| formula | symmetry | system | functional | remark | result | measured |
|---|---|---|---|---|---|---|
| Cu2GeSe3 | Cc | (010) surface, 6.0 Å film | r2SCAN+rVV10 | doubtful: it includes the strain energy of another functional's geometry | specific surface energy 0.5 J/m^2 | - |
| NiFe(110) surface | P4/mmm | 3.4 Å film | DFT-PBEsol | - | mean NN distance 2.363 Å; distance between the top and bottom atomic planes of the slab 1.688 Å; shortest interatomic contact 2.315 Å | - |
| TaW | Cmme | - | PET-OMAD-S (machine-learned potential) | - | V/N 17 Å³/atom | - |
| delta-tungsten mononitride(11-20) surface | P-6m2 | 4.3 Å film | DFT-PBE | - | N(E) within ~0.2 eV of EF 0.630 states/eV per atom | - |
| AgTlTe | Pnma | - | DFT-PBE | - | calculated largest spacing between adjacent energy levels near the Fermi level 0.638 eV; calculated gap between the highest occupied and lowest unoccupied levels 0.638 eV | - |
| K2PtCl6-type Rb2WCl6(111) surface | - | 5.7 Å film | DFT-PBE | - | workfunction 3.9 eV | - |
| TiWRh2 | P4/mmm | (110) surface, 9.8 Å film | DFT-PBEsol | - | calculated bandgap 0.0 eV | - |
| Ge8Te5Se3 | - | free-standing 2D crystal | revPBE | doubtful: it includes the strain energy of another functional's geometry | E_form -0.1 eV per atom | - |
| lithium indium telluride | I4/mcm | - | DFT-PBEsol | - | conduction-band effective mass 0.20 m0 | - |
| GaAlNAs(11-20) surface | P3m1 | 5.3 Å film | DFT (LDA) | - | EA 4.9 eV | - |
| HfSn2S5Se | - | free-standing 2D crystal | DFT-PBE | doubtful | EA 5.4 eV | - |
| aluminum | I4/mmm | - | DFT-PBE | - | lattice parameter a 2.857 Å; unit cell dimension c 4.039 Å | - |
| In5AlAs6 | P1 | Ge_As (site 4 of 6), 1 in 12 | DFT-r2SCAN | - | substitutional energy 1.5 eV | - |
| manganese diboride | P6/mmm | Vac_B⁰, 24-atom cell, B-rich | DFT-PBEsol | - | E_form 0.7 eV | - |
| mullite-type Bi2Al4O9 | - | - | DFT-PBEsol | - | E_form -2.5 eV per atom | - |
| TiWTaC3 | Imm2 | - | rSCAN | - | N(E) within ~0.4 eV of EF 0.339 states/eV per atom | - |
| fcc copper(001) surface | - | 14.3 Å film | DFT (LDA) | doubtful: it includes the strain energy of another functional's geometry | specific surface energy 2.0 J/m^2 | Cu (Fm-3m): mean surface energy = 1.725 J/m² |
| Ta2W2CN3 | P3m1 | - | DFT-PBEsol | - | lattice parameter a 2.911 Å; unit cell dimension c 11.38 Å | - |
| ZrTiN2 | R-3m | - | DFT-PBEsol | - | lattice parameter a 3.108 Å; unit cell dimension c 15.16 Å; crystallographic density Dx 6.563 g cm⁻³; mean NN distance 2.171 Å; shortest interatomic contact 2.145 Å | - |
| HfZrNbN3(11-20) surface | P3m1 | 4.8 Å film | DFT-r2SCAN | - | N(E) within ~0.2 eV of EF 0.462 states/eV per atom | - |
| GaAl2N2As(100) surface | P21 | 15.5 Å film | HSE06@PBE | - | calculated minimum direct energy gap 2.684 eV | - |
| zincblende indium nitride | - | - | DFT-PBE | doubtful | Hill shear modulus 49.63 GPa; polycrystalline Young's modulus (Hill) 130.9 GPa; C11 155.9 GPa; C12 102.9 GPa; C44 75.41 GPa; VRH Poisson's ratio 0.319 | - |
| Y4P2S3 | P-43m | - | DFT-PBE | - | compression modulus 48 GPa | - |
| Mg2Cd3Te5 | Cm | Li_Mg (site 2 of 2), 1 in 6 | PET-MAD-S 1.6 (machine-learned potential) | - | substitutional energy 0.6 eV | - |
| orthorhombic zinc silicon nitride | Pna21 | - | DFT-PBEsol | - | V/N 10 Å³/atom | - |
| Zn6S5Te | P3m1 | Sb substituting for Zn (site 2 of 6), 1 in 18 | DFT-PBE | - | calculated largest spacing between adjacent energy levels near the Fermi level 0.294 eV; calculated gap between the highest occupied and lowest unoccupied levels 0.294 eV | - |
| InGa4As5 | Imm2 | - | DFT (LDA) | without LO-TO splitting | ω_max(Γ) 270 cm-1 | - |
| GaAl2PAs2(010) surface | Imm2 | 6.0 Å film | HSE06@PBE | - | ionization potential 5.8 eV | - |
| 2H-MoTe2 | P63/mmc | Bi substituting for Mo, under -2% of biaxial strain in the (0001) plane, 1 in 8 | rev-vdW-DF2 | - | lattice parameter a 3.463 Å; unit cell dimension c 14.83 Å; average nearest-neighbor distance at the 6-coordinate dopant site 3.043 Å; lattice volume change on a per-atom basis 4.398 % | - |
| MgSc2Ga2 | P4/mbm | - | revPBE | doubtful | N(E) within ~0.2 eV of EF 0.678 states/eV per atom | - |
| In5Ga3P3Sb5 | Pm | - | DFT-r2SCAN | - | lattice parameter a 7.538 Å; b lattice parameter 4.345 Å; unit cell dimension c 14.44 Å; crystallographic density Dx 5.291 g cm⁻³; mean NN distance 2.575 Å; lattice parameter β (conventional cell) 99.86 ° | - |
| LaBi3 | - | (111) film, about 9 Å thick | DFT-PBE | - | lattice parameter a 7.107 Å; mean NN distance 3.409 Å; out-of-plane distance between the outermost atoms 5.840 Å | - |